Compound & Case & Theory & Wiberg bond order from Y to the ligand's phenolic O & Lowest Wiberg bond order from Y to water & Highest Wiberg bond order from Y to water \\
\hline
aqueous [Y(C6H4O2)(H2O)7]⁺ & capped square antiprismatic, singlet, ligand bound by 2 phenolic O; ligand, in any protonation state: catecholate & ωB97M-V/SMD//B3LYP-D4 with no outer waters & 0.44 & 0.21 & 0.28 \\